DFT results

nitrogen-on-oxygen substitutional defect in amorphous indium-gallium-zinc oxide (In:Ga:Zn molar ratio of 4:2:3), at an O site originally bonded to Ga at 1.80 Å, Zn at 1.89 Å, In at 2.14 Å | DD-PBE0 (remark: a learned potential made the glass; not checked against measurements, and a related check on crystals missed; one site in one model) | reaction energy for filling the oxygen vacancy with ½N$_{2}$ (charge state 0 → -1, Fermi level at the CBM, negative if favorable) -0.02 eV | reaction energy for filling the oxygen vacancy with ½N$_{2}$ (charge state +2 → -1, Fermi level at the CBM, negative if favorable) -0.87 eV
amorphous indium zinc oxide (2:1 In:Zn) with one O replaced by Cl, at an O site originally bonded to Zn at 2.07 Å, Zn at 2.10 Å, In at 2.17 Å, In at 2.32 Å | HISS (remark: a learned potential made the glass; not checked against measurements; one site in one model) | reaction energy for filling the oxygen vacancy with ½Cl$_{2}$ (charge state +2 → +1, Fermi level at the CBM, negative if favorable) -2.33 eV
fluorine-on-oxygen substitutional defect in amorphous indium-gallium-zinc oxide (In:Ga:Zn molar ratio of 2:1:2), at an O site originally bonded to Zn at 1.93 Å, Zn at 1.93 Å, In at 2.16 Å, In at 2.22 Å | DD-PBE0 (remark: a learned potential made the glass; not checked against measurements; one site in one model) | reaction energy for filling the oxygen vacancy with ½F$_{2}$ (charge state 0 → +1, Fermi level at the CBM, negative if favorable) -4.26 eV | reaction energy for filling the oxygen vacancy with ½F$_{2}$ (charge state +2 → +1, Fermi level at the CBM, negative if favorable) -5.22 eV
F occupying the oxygen site in underdense a-InGaZnO$_{4}$ (ρ = 4.75 g cm⁻³), at an O site originally bonded to Ga at 1.83 Å, Zn at 2.00 Å, In at 2.06 Å | DD-PBE0 (remark: a learned potential made the glass; not checked against measurements; one site in one model) | reaction energy for filling the oxygen vacancy with ½F$_{2}$ (charge state 0 → +1, Fermi level at the CBM, negative if favorable) -3.55 eV | reaction energy for filling the oxygen vacancy with ½F$_{2}$ (charge state +2 → +1, Fermi level at the CBM, negative if favorable) -5.45 eV
amorphous indium zinc oxide (1:3 In:Zn) with one O replaced by F, at an O site originally bonded to Zn at 1.93 Å, Zn at 2.02 Å, Zn at 2.03 Å, In at 2.11 Å | DFT-r2SCAN (remark: a learned potential made the glass; not checked against measurements; one site in one model) | reaction energy for filling the oxygen vacancy with ½F$_{2}$ (charge state 0 → +1, Fermi level at the CBM, negative if favorable) -4.42 eV | reaction energy for filling the oxygen vacancy with ½F$_{2}$ (charge state +2 → +1, Fermi level at the CBM, negative if favorable) -4.17 eV
amorphous indium gallium oxide (1:1 In:Ga) with one O replaced by Cl, at an O site originally bonded to Ga at 1.98 Å, Ga at 2.04 Å, In at 2.16 Å, In at 2.54 Å | HISS (remark: a learned potential made the glass; not checked against measurements; one site in one model) | reaction energy for filling the oxygen vacancy with ½Cl$_{2}$ (charge state 0 → +1, Fermi level at the CBM, negative if favorable) -2.73 eV | reaction energy for filling the oxygen vacancy with ½Cl$_{2}$ (charge state +2 → +1, Fermi level at the CBM, negative if favorable) -3.31 eV
N on O's site in amorphous In-Zn oxide (In:Zn = 5:1), at an O site originally bonded to In at 2.08 Å, In at 2.13 Å, In at 2.17 Å, In at 2.27 Å | DD-PBE0 (remark: a learned potential made the glass; not checked against measurements, and a related check on crystals missed; one site in one model) | reaction energy for filling the oxygen vacancy with ½N$_{2}$ (charge state 0 → -1, Fermi level at the CBM, negative if favorable) 0.67 eV | reaction energy for filling the oxygen vacancy with ½N$_{2}$ (charge state +2 → -1, Fermi level at the CBM, negative if favorable) 0.94 eV
fluorine-on-oxygen substitutional defect in amorphous indium-gallium-zinc oxide (In:Ga:Zn molar ratio of 3:2:1), at an O site originally bonded to Ga at 1.87 Å, Zn at 2.04 Å, Zn at 2.09 Å, In at 2.10 Å | DD-PBE0 (remark: a learned potential made the glass; not checked against measurements; one site in one model) | reaction energy for filling the oxygen vacancy with ½F$_{2}$ (charge state 0 → +1, Fermi level at the CBM, negative if favorable) -4.13 eV | reaction energy for filling the oxygen vacancy with ½F$_{2}$ (charge state +2 → +1, Fermi level at the CBM, negative if favorable) -4.80 eV